Computed values

Calculations on a Ca–B defect pair (Ca_Al–B_Al) in w-AlN (charge +1, spin 1, about C1 symmetry, nucleus: N with 3 Al at 1.90 to 1.92 Å and 1 Ca at 2.25 Å, 3.15 Å from the atom with the most spin) with PBEsol on HSE06 geometries yield an isotropic part of the nitrogen-14 hyperfine tensor of 6.98 MHz, an axial part b of the ¹⁴N hyperfine interaction (A∥ = a_iso + 2b) of 12.6 MHz, an e²Qq/h (¹⁴N) of 3.39 MHz and a Voronoi spin population of the atom of 0.539 electrons.